Calculated properties

Crystal, Symmetry, System, Functional, Remark, Result
cubic RuTi, "Pm-3m, #221", "vacancy-mediated calcium diffusion, on the Ti sublattice, in a pair with one Ti vacancy", PBEsol on r²SCAN geometries, not checked against measurements; may not be converged with the cell's size, "vacancy–solute binding energy, positive for attraction -0.12 eV"
amorphous Ga-Zn-O with Ga:Zn = 1:5, -, "Ga atom (bonded to 4 O and 1 H; to 5 O without the defect; 1.83 Å from the defect) at an O vacancy holding one H (charge -1; as H on metal; the missing O was bonded to 1 Ga and 3 Zn; nearest metals Zn at 1.6 Å, Zn at 2.2 Å, Zn at 2.2 Å, Ga at 2.3 Å and Zn at 3.3 Å)", LAK on r²SCAN geometries, "such values missed their lab check; a learned potential made the glass; it may ionize in a larger cell; metals trap two of the electrons, and in HSE06 such forms are almost never as stable as charge +1", ⁷¹Ga C_Q -15.9 MHz
"rhenium cluster containing 6 atoms on alpha-cristobalite SiO2(101), single silanol density 4.9 per nm²", -, prior to any reaction with the substrate, HSE06+D3(BJ)//r²SCAN+rVV10, the same calculation in r2SCAN+rVV10 missed its lab check; may include a change of the surface itself; rests on an intact structure that is metastable against reacting with the surface; the program warned about an electronic state, energy of the non-flat (heaped or upright) geometry referenced to the flat-lying geometry -4.28 eV
amorphous In-Ga oxide (In:Ga = 1:5), -, "Ga atom (bonded to 6 O at 1.80 to 2.23 Å), defect-free, quenched sample 5", DFT-r2SCAN, such values missed their lab check; a learned potential made the glass, ⁷¹Ga C_Q -38.2 MHz; asymmetry η_Q of the quadrupole coupling tensor 0.19
4H-SiC, P63mc, "Al on Si's site next to a vacancy of Si, on the hexagonal site of Si and the quasi-cubic site of Si, net spin 3 μB at charge -2 and 2 μB at charge -3", HISS, the spin is unsure; the pair isn't bound at some charges, "offset ΔQ of the potential energy curve minima for charge states -2 and -3 0.82 amu^½ Å; largest atom displacement on changing charge state, -2/-3 0.06 Å"
clean InN(0001)-2×2 with In adatoms, -, "reaction HCl(g) → Cl* + H* (dissociative adsorption; Cl goes to the In adatom and H to the In rest atom) at an adatom and the nearest rest atom (bare In and bare In), 1.30 nm² cell", RPBE//r²SCAN+rVV10, not checked against measurements; its electronic state is in doubt; the path was followed in a higher electronic state, reaction energy relative to the separated reactants -1.37 eV
N2H4 on (0001)-oriented ruthenium with a preadsorbed MeCp density of 1.9 × 10¹⁴ cm⁻², -, 1.59 nm² of surface per periodic cell, RPBE//rev-vdW-DF2, the same calculation in rev-vdW-DF2 missed its lab check on clean surfaces, "surface binding energy of the adsorbate, E_b (negative if bound) -0.34 eV"
"fluorinated α-Al2O3(0001), with 15.3 bridging F per nm², then modified (O replaced by 2 F: 2.2 per nm²)", -, "recoil ejection of AlF from the surface, outward normal recoil of the entire AlF group, E = 13.36 eV (4 Al-F bonds to the substrate, Al depth 1.34 Å from the topmost atom), 1.37 nm² lateral cell, 0 K, 1 trajectory, ejected fragment = kicked atoms + ligands carried along − any that split off", r²SCAN molecular dynamics, -, Δz of the departing fragment at 7.25 fs 0.53 Å; Δz of the departing fragment at 14.82 fs 1.03 Å; Δz of the departing fragment at 23.25 fs 1.51 Å; Δz of the departing fragment at 35.69 fs 2.07 Å; Δz of the departing fragment at 48.05 fs 2.52 Å; Δz of the departing fragment at 61.67 fs 3.05 Å
amorphous In-Zn-O with In:Zn = 1:5, -, "Zn atom (neighbours O at 1.81, 1.90 and 1.94 Å; nearest metal Zn at 2.70 Å; 2.26 Å from the defect) at interstitial H (charge +1; as a hydroxyl; nearest metals Zn at 2.3 Å, Zn at 2.4 Å, Zn at 2.6 Å, Zn at 2.7 Å and Zn at 2.8 Å)", r²SCAN ΔSCF, "not checked against measurements; a learned potential made the glass; includes a lasting rearrangement of the glass; without the cell's charged background, about 0.2 eV higher per unit of positive charge", zinc 2p core-level binding energy minus its mean value in the film without defects 0.41 eV
Si3H8* → SiH3SiHSiH3* + H* step on NiSi(111) with Ni/Si termination and a dmap precoverage of 1.9 nm⁻², -, "1.54 nm² cell, dmap: 1-dimethylamino-2-propoxide", harmonic transition-state theory on RPBE//rev-vdW-DF2, "an adsorbed state may be short-lived; it may split as it lands; the layer has a lower arrangement that the search missed; the reactant is unbound in this method, so this means little", lg(k_fwd/s⁻¹) at 200 °C 5.0; lg(k_fwd/s⁻¹) at 300 °C 6.1; lg(k_fwd/s⁻¹) at 400 °C 6.9
acid hydrolysis of the Sn–O bond in the SnO2 cluster model Sn(OH)3-OSn(OH)3 by aqueous H3O⁺, -, "explicit solvation by 3 extra waters, 1 molar etchant, hydrolytic mechanism", r²SCAN-D4/SMD//B3LYP-D4, "this method missed its lab check; includes the metal's uptake of water; the metal may hold too few waters; forms with a further bridge, which can be much lower, were left out", ΔG(separated reactants → reactant complex) at 25 °C -99.0 kJ mol⁻¹; free energy barrier to Sn–O bond breaking measured from the isolated reactants at 25 °C -54.4 kJ mol⁻¹
rutile SnO2, -, "Ga_Sn–Al_Sn complex, charge -1, spin 1/2, about Cs symmetry, nucleus: Sn with 6 O at 2.04 to 2.19 Å, 2.19 Å from the atom with the most spin", PBEsol on HSE06 geometries, -, integrated spin magnetization in the atom's Voronoi volume -0.006 electrons